First-principles data

| Compound | Symmetry | Case | Method | Density of states within about 0.4 eV of the Fermi level [states/eV per atom] |
|---|---|---|---|---|
| Sc₄SiTe₃ | P2/c | - | HSE | 0.355 |
| Sc₄Zn₃Al | R3̄m | Sc_Zn⁰ defect (site 1 of 2), 32-atom cell | vdW-DF-C09 | 0.937 |